Task: estimate the WC result for the (110) surface of Al3CoCu2Hf2Zr (#38) (film 5.6 angstroms in thickness).
Answer: work function φ 3.58 eV

Task: estimate the r2SCAN result for the (110) surface of Hf3Zr2CN4 (I4/mmm) (4.5 Å film).
Answer: work function φ 2.75 eV

Task: estimate the HSE06 result for the (101) surface of AgCuGa4 (P4/mmm) (3.4 Å film).
Answer: work function φ 4.31 eV

Q: What does r2SCAN give for the (100) surface of Nb2Mo3 (C2/m) (12.9 Å film)?
A: The work function φ is 3.62 eV.

Task: estimate the WC result for the (10-11) surface of Ca4Ga2Al (R-3m) (8.7 Å film).
Answer: work function φ 2.06 eV

Task: estimate the r2SCAN result for the (001) surface of N5Zr4 (#12) (film 20.4 angstroms in thickness).
Answer: work function φ 3.41 eV

Q: What does r2SCAN give for the (110) surface of TaW (Fd-3m) (9.1 Å film)?
A: The work function φ is 4.83 eV.

Task: estimate the HISS result for a film, in (0001) orientation, of Fe7Ni2 (roughly 7 Å in thickness, a {111} face of the cubic parent, outermost iron substituted with cobalt).
Answer: work function φ 3.95 eV

Q: What does PBEsol give for the (10-10) surface of Co2Fe2NiPt (#164) (film 14.0 angstroms in thickness)?
A: The work function φ is 4.51 eV.

Task: estimate the LDA result for the (110) surface of GaAlGe (F-43m) (4.4 Å film).
Answer: work function φ 4.48 eV

Task: estimate the r2SCAN+SOC result for the (001) surface of As2Rh2Sr (#14) (film 16.7 angstroms in thickness).
Answer: work function φ 4.20 eV

Task: estimate the PBEsol result for the (001) surface of Zr3CoGe2 (Pnma) (15.6 Å film).
Answer: work function φ 4.07 eV

Task: estimate the LDA result for the (100) surface of AgCuMg4 (#97) (film 6.5 angstroms in thickness).
Answer: work function φ 3.50 eV

Task: estimate the PBEsol result for the (010) surface of MoNbW2 (#71) (film 4.5 angstroms in thickness).
Answer: work function φ 4.53 eV

Task: estimate the HSE06 result for the (001) surface of Ni3Ti2 (#63) (film 6.4 angstroms in thickness).
Answer: work function φ 4.10 eV

Task: estimate the r2SCAN result for a film, in (110) orientation, of AlTaTiW (thickness ≈ 12 Å, Cu substituted for the outermost Al).
Answer: work function φ 4.64 eV

Q: What does r2SCAN give for the (11-20) surface of Ta4GaAlC2 (P-6m2) (4.6 Å film)?
A: The work function φ is 3.80 eV.

Q: What does HSE06 give for the (100) surface of InPd2Y2 (#127) (film 15.3 angstroms in thickness)?
A: The work function φ is 3.18 eV.

Q: What does r2SCAN give for a film, in (10-10) orientation, of In3PtSn2Y3 (roughly 13 angstroms thick, using the ordered phase's crystallographic axes, outermost tin atoms replaced by silicon)?
A: The work function φ is 3.32 eV.

Q: What does r2SCAN+SOC give for the (010) surface of Ge4MoW (#65) (film 4.1 angstroms in thickness)?
A: The work function φ is 4.61 eV.

Task: estimate the HSE06 result for the (111) surface of L12 Al3Zr (#221) (film 11.8 angstroms in thickness).
Answer: work function φ 4.43 eV
Experimentally, Al3Zr (phase not stated) has a work function of 3.31 eV (1400 K, approximate).

Task: estimate the vdW-DF3-opt2 result for a (10-10) film of Y3PdAl3Si2 (about 12 Å thick (on the ordered crystal's own axes), with La for the outermost Y).
Answer: work function φ 2.60 eV

Task: estimate the PBEsol result for a film, in (001) orientation, of Ge2LaPd (thickness ≈ 9 Å, Lu substituted for the outermost La).
Answer: work function φ 4.34 eV

Q: What does r2SCAN give for the (010) surface of Lu3Ru2Ge3 (Cmcm) (10.5 Å film)?
A: The work function φ is 3.21 eV.